In1 Pd1 Si4 Y2 in P4/mmm, #123 was studied in PET-OMAD-S (machine-learned potential) (remark: without LO-TO splitting), where its top zone-centre optical mode equals 301 cm⁻¹.

Sr3Ti2SnO9 in P4/mmm (+2.4% uniaxial strain along [100]) was studied in GGA-PBE, where its average electron effective mass equals 0.66 mₑ.

Ga3AlN4 in Amm2 (-1% uniaxial strain along [010]) was studied in GGA-PBE, where its reciprocal of the direction-averaged inverse hole effective mass equals 0.469 mₑ.

Within GGA-PBE, anti-K2NiF4-type Ca4P2O ((110)-plane biaxial strain: +2.25%) is found to have a reciprocal of the direction-averaged inverse hole effective mass of 0.425 mₑ.

Ga3O4 in Fd-3m (-0.8% uniaxial strain along [001]) was studied in r²SCAN, where its DOS near EF (about ±0.4 eV) equals 0.203 states/eV per atom, its elastic strain energy equals 0.307 meV atom⁻¹ and its stress along the uniaxial loading direction (positive for tension) equals -1.115 GPa.

Within PET-OMAD-S (machine-learned potential), Co1 Pt1 Si2 in P21, #4 ((010)-plane biaxial strain: +0.75%) is found to have a V/N of 12.5 Å³ per atom.

ordered AlTe0.5Se0.5 in P3m1, #156 was studied in DFT-LDA, where its heat of formation equals -0.48 eV per atom.

ordered Ge0.75Si0.25 in P-4m2, #115 was studied in GGA-PBEsol, where its heat of formation equals 0.01 eV per atom.

S1 Zn1 in F-43m, #216 (constrained to the ZnSe lattice) was studied in GW (G0W0 from PBEsol), where its theoretical min. direct gap equals 2.565 eV. As measured, unstrained S1 Zn1 (sphalerite, F-43m) has a band gap of 3.6 eV.

Ag17 La2 in R-3m, #166 (constrained to the La2Zn17 lattice) was studied in optB88-vdW, where its DOS near EF (about ±0.4 eV) equals 0.433 states/eV per atom.

C2 Mo1 V1 in P63mc, #186 (external pressure of 6 GPa) was studied in GGA-PBE, where its V/N equals 10.8 Å³ per atom.

Ge1 In2 O7 Si1 in Cm, #8 (shear strain of +3% between the [100] and [010] directions) was studied in GGA-PBEsol, where its average distance from each atom to its closest neighbor equals 1.764 Å, its shortest O–neighbor distance in the first coordination shell equals 1.613 Å and its longest O–neighbour distance in the first coordination sphere equals 1.762 Å.

Within GGA-PBEsol, Bi1 Li2 S4 Sc1 in C2/m, #12 is found to have a reciprocal of the direction-averaged inverse hole effective mass of 0.683 mₑ.

Ce2 Lu1 O6 Y1 in Pm, #6 was studied in MACE-MPA-0 (machine-learned potential), where its incompressibility equals 120 GPa.

Within PET-OMAD-S (machine-learned potential), ordered Ta0.5Nb0.5Si in R-3m, #166 is found to have a heat of formation of -0.21 eV per atom.

Within PET-OMat-S (machine-learned potential), L12 Ni3Au is found to have a V/N of 12.6 Å³ per atom.